Computed values

Formula & Space group & System & Theory & Remark & Result \\
\hline
wurtzite Al$_{0.67}$Sc$_{0.33}$N with substitutional Hf (8.33% of cations) and substitutional C (8.33% of anions) & - & cell and ions relaxed to zero stress, single Al$_{28}$Sc$_{16}$Hf$_4$C$_4$N$_{44}$ SQS cell & PBEsol & the same calculation in r2SCAN+rVV10 missed its lab check & high-frequency dielectric constant perpendicular to the c axis 6.02; ε$_∞$ parallel to c 6.62 \\
Ni_4/RuO$_2$(110) (clean surface) & - & lowest-energy structure found, unreacted with the surface & PBEsol & the same calculation in r2SCAN+rVV10 missed its lab check; rests on an intact structure that is metastable against reacting with the surface; the program warned about an electronic state; the slab's magnetism may be an artefact & fragmentation energy into adsorbed clusters of 2 and 2 atoms 1.37 eV \\
Y adatom on Ti(0001) & - & - & PBEsol & the same calculation in r2SCAN+rVV10 missed its lab check on barriers; the program warned about an electronic state & surface migration energy by the hopping mechanism, easiest direction 0.072 eV \\
Hf(HF)(NH)F* on Hf/N-terminated HfN(100) & - & - & rev-vdW-DF2 & some starts fell apart, so it may be short-lived & shortest Hf-N distance (adsorbate Hf, surface N) 2.08 Å; shortest adsorbate-surface Hf-Hf bond length 3.07 Å; shortest F-Hf distance (adsorbate F, surface Hf) 2.23 Å; shortest N-Hf distance (adsorbate N, surface Hf) 2.15 Å; r$_{max}$(Hf–F), adsorbate-internal bonds 2.34 Å; F–H bond distance in the adsorbate 0.98 Å \\
Ge(111) surface with H termination & - & reaction GeH4(g) + H* → GeH3* + H2(g) (exchange with a surface group; the molecule's Ge atom gives one of its own H atoms to the leaving group, and takes the surface's) at a surface Ge atom, surface cell area 1.25 nm² & r²SCAN+rVV10 & not checked against measurements & E$_{ads}$ of the unreacted molecule (negative = bound) -0.12 eV; ΔE$_{rxn}$ from the separated reactants to the separated products -0.43 eV; energy change from separated reactants to products still adsorbed on the surface -0.45 eV; E$_{des}$ of the gaseous product 0.02 eV \\
O vacancy near the interface between amorphous Al$_2$O$_3$ and monolayer WSe$_2$, Al$_2$O$_3$ on top & - & 5.5 Å from interface 2 in a-Al$_2$O$_3$, coordinated by 3 Al & HSE06+D3(BJ) & one site in one model; includes a wider rearrangement of the stack; an unsure charge correction; a lower structure may be missing; this method missed its lab check; includes rebonding & mass-weighted displacement ΔQ between charge states +2 and 0 18.2 amu^½ Å \\
HCOOH* → HCOO* + H* on Rh(211) precovered with 5.6 Cl/nm² & - & 1.07 nm² surface supercell & harmonic transition-state theory on RPBE//rev-vdW-DF2 & any barrier to entering the layer is left out & log10 of the unblocked reaction probability per gas-surface encounter at 300 °C (no blocking by the layer) -11.5 \\
non-crystalline Ga-Zn oxide of metal composition Ga:Zn = 5:1 & - & O atom (of a hydroxyl; neighbours Ga at 1.86 Å (which has 4 O), Ga at 1.90 Å (5 O); H at 0.983 Å; 0.98 Å from the defect) at interstitial H (charge +1; as a hydroxyl; nearest metals Ga at 2.4 Å, Ga at 2.6 Å, Ga at 2.6 Å, Ga at 2.8 Å and Ga at 3.4 Å), 1 eV smearing, energy calibration from the experimental ZnO peak position & r²SCAN with a full core hole & not checked against measurements; a learned potential made the glass; includes a lasting rearrangement of the glass & maximum cross section σ$_{max}$ of the sole O K-edge absorption peak 1.51 Mb \\
non-crystalline Ga$_2$O$_3$ & - & O atom (neighbours Ga at 1.80 Å (which has 4 O), Ga at 1.96 Å (5 O), Ga at 1.98 Å (5 O)), quenched configuration 7, free of defects, after an energy-lowering rearrangement, broadening width 1 eV, measured ZnO peak used as the energy calibration standard & r²SCAN with half a core hole & such values missed their lab check; a learned potential made the glass & O K-edge absorption threshold (taken at a cross-section of 0.25 Mb) 533.07 eV; E$_{centroid}$ (O K-edge XAS, 528–548 eV) 539.26 eV; oxygen K-edge absorption peak energy (1st of 2 peaks) 535.4 eV; O K-edge NEXAFS peak energy (2nd peak out of 2) 542.8 eV \\
amorphous Al2O3 on amorphous SiO2 & - & Si atom (bonded to 3 O at 1.58 to 1.62 Å and 1 F at 1.70 Å; bonded to the added F; 0.2 Å into the amorphous Al2O3 from the interface) at an O vacancy with added 2 F (charge 0; 0.2 Å into the amorphous Al2O3 from the interface) in a stack & r²SCAN ΔSCF on HSE06 geometries & atoms' shifts narrowly missed their lab check; one small model of the interface; the frozen core made Si's shifts 12% too large in test molecules & Si 2p CLS vs. the same atom with the defect absent 1.32 eV \\
a bilayer of PtSSe (Se-Pt-S from the bottom) on SnS2 in AbC CbA stacking & - & sites lettered from the bottom, anions in capitals, strained to a common lattice & LDA & not checked against measurements & E$_{tot}$ − E$_{tot}$(AbC AcB stacking) 78.60 meV per unit cell; vdW gap d$_{vdW}$ (atomic plane to atomic plane) 3.616 Å; change in electrostatic potential from the bottom vacuum to the top vacuum -712.4 mV \\
SiCl(CH$_3$)$_3$(ads) → SiCl(CH$_3$)$_2$(ads) + CH$_3$(ads) on Ni(111) & - & - & rev-vdW-DF2 & a lower path, on which other bonds change too, may exist & length of the breaking C-Si bond in the transition state 2.08 Å; rigid-slab imaginary frequency at the first-order saddle point, given as a positive number 176 1/cm; q$_{ads}$(TS), net Bader charge -0.05 e; ZPE correction to the forward barrier -0.09 eV \\
polar o-HfO$_2$ with 6.25% of the cations replaced by Sc and 1.56% of the O sites left vacant as compensation & - & film orientation (001), 0% biaxial strain, single quasi-random Hf$_{30}$Sc$_2$O$_{63}$ supercell, lowest unconstrained path located for switching 32 formula units & r2SCAN & not checked against measurements; the path passes a structure below both polar states & transition-state energy for polarization switching, relative to the initial polar state 32.6 meV per formula unit \\
InAlP2 & P-4m2 & Ge on In's site & r2SCAN & - & Bader charge of the Ge atom in charge state +1 0.79 e \\
*CH$_3$CH(CH$_3$)OH → *CH$_3$CH(CH$_3$)O + *H on (CH$_3$)$_3$CN*-precovered Mo(110), 2.9 (CH$_3$)$_3$CN* nm⁻² & - & 1.75 nm² surface supercell & harmonic transition-state theory on rev-vdW-DF2 & this method missed its lab check on clean surfaces' barriers; any barrier to entering the layer is left out; may be too fast, as any rise to the separated fragments isn't counted & log10 of the unblocked reaction probability per gas-surface encounter at 300 °C (no blocking by the layer) -1.5 \\
the reaction MoOBr4* → MoBr4* + O* on Mo/Si-terminated tetragonal MoSi2(110) & - & - & RPBE//rev-vdW-DF2 & this method puts whole depositions too far uphill & reaction energy for separately adsorbed reactants and products -0.53 eV \\
non-crystalline In-Ga oxide of metal composition In:Ga = 1:5 & - & O atom (bonded to 1 In and 2 Ga at 1.84 to 2.12 Å), defect-free quenched configuration #4 & r²SCAN with semicore states & such values missed their lab check; a learned potential made the glass & ¹⁷O quadrupole coupling constant (C_Q) 5.42 MHz \\
thermal ALD of HfSi on Si-terminated HfSi(210) (axes b < c < a) from HfCp2Cl2, then SiH3CH3 & - & doses: 10 Pa for 2 s then 100 Pa for 10 s, with 5 s purges & a mean-field microkinetic model on optB88-vdW//rev-vdW-DF2 (worse than guessing on published processes) & this model missed its lab check; the model has no sink for the precursor's carbon, so any that stays limits growth; no growth of HfSi, with solid SiC favoured; that may be false, as this functional puts deposition too far uphill & net growth per cycle of hafnium at a deposition temperature of 100 °C 0.00 atoms/nm²; net growth per cycle of silicon at a deposition temperature of 100 °C 0.00 atoms/nm²; net growth per cycle of hafnium at a deposition temperature of 200 °C 0.00 atoms/nm²; net growth per cycle of silicon at a deposition temperature of 200 °C 0.00 atoms/nm²; net growth per cycle of hafnium at a deposition temperature of 300 °C 0.00 atoms/nm²; net growth per cycle of silicon at a deposition temperature of 300 °C 0.00 atoms/nm² \\
hafnium(IV) silicate & I4$_1$/amd & (Al$_{\mathrm{Si}}$ + Ti$_{\mathrm{Hf}}$) complex, charge +1, spin 1, about C1 symmetry, nucleus: Al with 4 O at 1.69 to 1.80 Å, part of the defect, 1.8 Å from the atom with the most spin & DD-PBE0 on HSE06 geometries & the isotropic part lacks core polarization & isotropic hyperfine parameter a for ²⁷Al -21.5 MHz; ²⁷Al anisotropic hyperfine constant b (A∥ = a + 2b) 0.73 MHz \\
Pt(CH3)3Cp adsorbed on Si-terminated PtSi(011) (axes b < a < c) precovered with 2.5 H per nm² & - & 1.58 nm² surface supercell & rev-vdW-DF2 & - & adsorbate net charge from Bader charge analysis 0.08 e; adsorption-induced work function change -1.02 eV; highest adsorbate normal-mode frequency (harmonic approximation) 3150 1/cm \\
glassy ZrSiO$_4$ & - & reaction Zr-O + NH3 → Zr-NH2 + H-O of one molecule with one Zr-O bond, for one representative 1.99 Å Zr–O bond, attacked Zr coordinated by 6 O, leaving O by 3 Zr, at 107° and 119° to the breaking bond & PBE0-D3(BJ) on r²SCAN+rVV10 geometries & the same calculation in r2SCAN+rVV10 missed its lab check on reaction energies; a learned potential made the glass; other bonds change too; the search is unsure in glasses with a metal; the attacked bond doesn't fully break & E(product) − E(empty glass) − E(free molecule) 0.96 eV \\
α-phase AlF$_3$(11$\bar{2}$0) & - & reaction Al(NMe2)2* + F* + Ga(NMe2)3(g) → Al(NMe2)3* + GaF(NMe2)2(g) at a top Al atom (originally bonded to 5 F), surface unit cell of 1.39 nm² & rev-vdW-DF2//r²SCAN+rVV10 & not checked against measurements; a state may be metastable & energy change on ligand uptake 1.44 eV \\
single Rh impurity atom in H-free SiOC glass with 9% C & - & charge state +3, E$_F$ at midgap, averaged over the lowest-energy site of each cell & HSE06 on r²SCAN geometries & not checked against measurements; the glass is a bond-switching model & formation energy with μ_Rh set to the energy of an isolated Rh atom 3.70 eV \\
the reaction AlCl* + H* → Al* + HCl* on Al-terminated Ni2Al3(10-11) & - & - & rev-vdW-DF2 & this method puts whole depositions too far uphill & reaction energy for separately adsorbed reactants and products 1.89 eV \\
Ir & Fm-3m & Ru-O pair (Ru on Ir's site and O off-centre on a vacant Ir site), 108-site supercell, 4.56 Å apart, on lattice sites 3.85 Å apart, sharing no host neighbours, O beside 3 Ir & PBEsol on rescaled r²SCAN geometries & the same calculation in r2SCAN missed its lab check on indium's pairs in Cu and Ag; may include binding to the vacancy beside O & binding energy E$_b$ (positive values indicate an attractive interaction) -0.026 eV \\
Si(111) with one CH$_3$ on each top-layer Si atom & - & one impact of a neutral 25 eV Ar atom, impact along the surface normal, b = 1.03 Å relative to H 2.3 Å above the top and b = 1.30 Å relative to H 2.3 Å above the top, slab at 0 K, depths from the host's highest atom, sign negative above it & r²SCAN molecular dynamics & one trajectory, not a mean & kinetic energy of the impinging particle at a simulation time of 416.4 fs 0.09 eV \\
3C-SiC & F-43m & Co on Si's site, net spin 4 μB at charge -1 and 3 μB at charge -2 & DD-r²SCAN & the spin is unsure; such values missed their lab check & emission bandwidth at 0 K for hole capture by a center of charge -2 0.36 eV \\
Al(111) (clean) & - & band of the rock of CH3 bonded to Si (mixed with the antisymmetric Si-C stretch of CH3 bonded to Si; the 2nd highest in wavenumber of 3 such; 2 modes per cell) at the reacting site before the step SiMe3* → SiMe2* + Me* (earlier: SiMe3(NMe2) dissociates at its bond to NMe2), 1.1 nm² supercell & r²SCAN+rVV10 & - & contribution of the assigned motion to the band 68 % \\
heterostructure of monolayer HfS$_2$ on polar monolayer CuBiP$_2$S$_6$ & - & √3×√3 overlayer rotated by 30° on a 1×1 polar layer strained to match it, the polar layer's out-of-plane polarization pointing away from HfS$_2$, which sits on the face lacking Cu & HSE06 on r²SCAN+rVV10 geometries & not checked against measurements & valence band maximum relative to the vacuum above (at 0.47 of the way from Γ to M in the supercell's folded zone) -6.786 eV; fraction of the VBM state localized on layer 1 from the bottom 96 %; fraction of the VBM state localized on layer 2 from the bottom 4 %; conduction band minimum relative to the vacuum above, at M in the supercell's folded zone -4.932 eV; CBM weight on layer 1 from the bottom 1 %; CBM weight on layer 2 from the bottom 99 % \\
near-interface N_O in an a-HfO$_2$/a-InGa$_3$Zn$_2$O$_8$ stack & - & site with 2 Ga and 1 Hf neighbors in amorphous InGa$_3$Zn$_2$O$_8$, 1.5 Å away from interface 1 & HISS & one site in one model; includes a wider rearrangement of the stack; not converged with the cell's size; the same calculation in HSE06 missed its lab check & defect effective U parameter centered on charge state 0 -1.13 eV \\
MgZnSe2 & P-4m2 & K on Zn's site, an ordered alloy, with the pure elements as reservoirs & rev-vdW-DF2 with HSE06 band edges & not converged with the cell's size; not checked against measurements & formation energy for E$_F$ in the middle of the band gap 1.02 eV; ground-state defect charge for E$_F$ − E$_V$ = E$_g$/2 -1 e \\
regular Ge–Ge linkage near the (001) Ge/GeO$_2$ interface (model #2) & - & 0.0 Å into the Ge from interface 1, total charge 0, reaction: Ge-Ge + H2 → Ge-H + H-Ge & HSE06 & one path at one site in one model; not checked against measurements & energy barrier from the initial state to the transition state 2.19 eV; reverse barrier 1.69 eV; reaction energy ΔE$_r$ (E$_{FS}$ − E$_{IS}$) 0.50 eV \\